DFT results

compound & space group & method & dE_g/dP [meV/GPa] & calculated band-gap deformation potential dE_g/d ln V [eV] & bulk modulus (K) [GPa] \\
\hline
BiMgF5 & C2/c & r²SCAN & 28.6 & -2.19 & 76.5 \\